DFT results

We ran r²SCAN on Sb<sub>2</sub>Sn<sub>2</sub>O<sub>7</sub> in Fd-3m, #227 and found that its heat of formation is -1.50 eV atom⁻¹.